Calculated properties

PBEsol ΔSCF on r²SCAN+rVV10 geometries predicts that a surface Zr atom (bonded to 6 O, and to O and C of the adsorbate; 1.3 Å below the adsorbate-free surface's top heavy atom) beside intact adsorbed CO2 on hydroxylated (-111) face of monoclinic-phase ZrO2 bearing 4.5 bridging OH groups per square nanometer (coverage 0.75 per nm²) (remark: its lab check passed, but had no case like this; its calibration, in a metal, may not carry over; a bond of the surface opens; less sure for a transition metal in a compound) has a Zr 3d5/2 core-level binding energy (CLBE, from the surface's pre-adsorption vacuum level, aligned to one measured peak) of 186.16 eV.

PBEsol ΔSCF on r²SCAN+rVV10 geometries gives a Zr atom (in C9H24N3Zr; bonded to 3 N, and to N of the surface) of the adsorbed product of the step Zr(NEtMe)4 → Zr(NEtMe)3* + NEtMe* on clean TiN(100) surface (coverage 0.86 per nm²) (remark: its lab check passed, but had no case like this; its calibration, in a metal, may not carry over; the product may have lower forms; less sure for a transition metal in a compound) a Zr 3d5/2 binding energy (referenced to the Fermi level, calibrated to one measured line) of 179.97 eV.

r²SCAN ΔSCF on r²SCAN+rVV10 geometries predicts that a Zr atom (in C9H24N3Zr; bonded to 3 N, H and C, and to 2 O of the surface) of reacted Zr(NEtMe)4 (split into C9H24N3Zr (on Mo and O) and C3H8N (on Mo)) on Mo(110), with half a layer of O in threefold hollows (2×1) (coverage 0.55 per nm²) (remark: its lab check passed, but had no case like this; its calibration, in a metal, may not carry over; other products may be lower; less sure for a transition metal in a compound) has a Zr 3d5/2 binding energy (referenced to the Fermi level, calibrated to one measured line) of 180.53 eV.

r²SCAN ΔSCF on r²SCAN+rVV10 geometries gives a Zr atom (bonded to 4 N, and to 2 Al of the surface) of intact adsorbed Zr(NMe2)4 on pristine Al(111) (coverage 0.91 per nm²) (remark: its lab check passed, but had no case like this; its calibration, in a metal, may not carry over; less sure for a transition metal in a compound) a Zr 3d5/2 binding energy (referenced to the Fermi level, calibrated to one measured line) of 180.44 eV.